{"compound": "CCHCHCHC(a) → CHCHCHC(a) + C(a) on the ruthenium (0001) surface", "method": "r²SCAN+rVV10//rev-vdW-DF2", "remark": "not checked against measurements", "energy change of the surface reaction, each species adsorbed on its own [eV]": 0.22}
{"compound": "H/Si(001)-(2×1)", "system": "reaction GeH2(g) + H* → GeH3* (insertion in a surface bond) at a surface Si atom, 2.36 nm² cell", "method": "transition-state theory on HSE06-D3(BJ)//r²SCAN+rVV10", "remark": "not checked against measurements", "common logarithm of the rate constant in s⁻¹ for the adsorbed reactant to cross the barrier at 400 °C": 11.4, "common logarithm of the rate constant in s⁻¹ for the adsorbed reactant to cross the barrier at 600 °C": 11.9, "common logarithm of the rate constant in s⁻¹ for the adsorbed reactant to cross the barrier at 800 °C": 12.3, "common logarithm of the rate constant in s⁻¹ for the adsorbed reactant to cross the barrier at 1000 °C": 12.5}
{"compound": "vacant O site in low-density amorphous InGaZnO4 (mass density 5.53 g/cm³)", "system": "168-atom sample no. 2", "method": "HSE06 (relaxed in HSE06) + transition-state theory with r²SCAN prefactors", "remark": "a learned potential made the glass; not checked against measurements", "log10 D_eff [cm²/s] (T = 100 °C, EF = CBM, trapping at q = 0)": -23.4, "log10 D_eff [cm²/s] (T = 200 °C, EF = CBM, trapping at q = 0)": -18.9, "log10 D_eff [cm²/s] (T = 300 °C, EF = CBM, trapping at q = 0)": -16.1, "log10 D_eff [cm²/s] (T = 400 °C, EF = CBM, trapping at q = 0)": -14.1}
{"compound": "gaseous BCl3(NHMe2)", "system": "name: trichloro(dimethylamine)boron", "method": "binary-encounter-Bethe (BEB) theory on Hartree-Fock orbitals with an ωB97M-V threshold", "remark": "not checked against measurements", "peak total electron-impact ionisation cross-section [Å²]": 18.6, "energy of the electron-impact ionisation cross-section maximum [eV]": 74}
{"compound": "4H-SiC", "space_group": "P63mc", "system": "Si-site Fe, 4H polytype, hexagonal (h) Si site, neutral", "method": "DFT-PBEsol", "remark": "from a small supercell, whose images affect the defect strongly", "distance between Fe and its 3 nearest C neighbours [Å]": 1.88, "stretching force constant between iron and each of its 3 nearest carbon atoms [eV/Å²]": 9.9, "distance between Fe and its 4th closest C neighbour [Å]": 1.90, "Fe–C stretching force constant for the 4th nearest C atom [eV/Å²]": 10.0}
{"compound": "electron-impact fragmentation of CF3COF gas into the cation CF2CFO⁺ and the atomic anion F⁻", "system": "parent molecule: trifluoroacetyl fluoride", "method": "r²SCAN-D4//ωB97X-D3(BJ)", "remark": "not checked against measurements", "thermochemical threshold at 0 K [eV]": 11.14}
{"compound": "elementary step CH3O* → CH3* + O* on the Al-terminated (110) surface of γ-TiAl", "method": "RPBE//rev-vdW-DF2", "remark": "not checked against measurements", "energy change of the surface reaction, each species adsorbed on its own [eV]": -1.15}
{"compound": "polar orthorhombic (Pca21) HfO2", "system": "(011) film at +1% biaxial strain", "method": "r²SCAN+rVV10", "remark": "not checked against measurements", "unit-cell edge length a [Å]": 5.283, "b-axis lattice constant [Å]": 5.020, "lattice parameter c [Å]": 5.052}
{"compound": "H-terminated GaN(0001)-(2×2) with N adatoms", "system": "neutral Al atom on Ga's site, 1.05 nm² cell", "method": "RPBE//r²SCAN+rVV10", "remark": "r2SCAN+rVV10 missed its lab check", "segregation energy from the fifth atomic layer to the top atomic layer (a covered site) (negative if favourable) [eV]": 0.42, "segregation energy from the fifth atomic layer to the top atomic layer (a site that bears an adatom) (negative if favourable) [eV]": 0.24, "E_seg (atomic layer 5 → 3, negative if favorable) [eV]": -0.02}
{"compound": "uncovered (110) face of molybdenum", "system": "surface Mo atom (bonded to 10 Mo, and to Si of the adsorbate; level with the adsorbate-free surface's top heavy atom; one of 4 alike) beside reacted SiCl2 (split into Si (on Mo) and 2 × Cl (on Mo)), coverage 0.89 per nm²", "method": "RPBE ΔSCF on r²SCAN+rVV10 geometries", "remark": "its lab check passed, but had no case like this; other products may be lower", "Mo 3d5/2 binding energy (referenced to the Fermi level, calibrated to one measured line) [eV]": 227.64, "Mo 3d5/2 core-level shift with respect to the substrate line [eV]": -0.26}
{"compound": "isolated Sb adatom on an unsupported InSe monolayer", "method": "rev-vdW-DF2", "remark": "not checked against measurements", "formation energy in the neutral charge state (μ_Sb from bulk Sb) [eV]": 2.59}
{"compound": "β-Si3N4", "space_group": "P63/m", "system": "Al on Si's site next to C on Si's site, charge 0, spin 1/2, about C1 symmetry, nucleus: Si with 4 N at 1.71 to 1.75 Å, 3.32 Å from the atom with the most spin", "method": "hybrid DFT (HSE06)", "remark": "the isotropic part lacks core polarization", "isotropic ²⁹Si hyperfine parameter A_iso [MHz]": 5.97, "axial spin-dipolar term b of the ²⁹Si A-tensor (A∥ = a_iso + 2b) [MHz]": -0.64}